Computed values

electron ionization of gaseous Mo(C6H6)(CO)3 with neutral loss of Mo(CO)3 to leave C6H6⁺ and 2 free electrons | r2SCAN-D4//ωB97X-D3(BJ) (remark: not checked against measurements) | thermochemical threshold E$_{th}$(0 K) 11.51 eV
dissociative (e,2e) ionization of gas-phase La(SH)$_{3}$ to SH⁺ and neutral La(SH)$_{2}$ | B2GP-PLYP-D3(BJ)//ωB97X-D3(BJ) (remark: not checked against measurements) | thermochemical threshold E$_{th}$(0 K) 14.29 eV
the gas-phase ion-pair formation e⁻ + Sb(OH) → Sb⁺ + OH⁻ + e⁻ | CCSD(T)//ωB97X-D3(BJ) (remark: not checked against measurements; an atom's spin-orbit lowering may be too small) | thermochemical threshold E$_{th}$(0 K) 9.90 eV
gas-phase dissociative ionization e⁻ + Mn(iPr-amd) → Mn + iPr-amd⁺ (rearranged) + 2 e⁻, iPr-amd: N,N'-diisopropylacetamidinato | ωB97M-V//ωB97X-D3(BJ) (remark: not checked against measurements) | thermochemical threshold E$_{th}$(0 K) 8.06 eV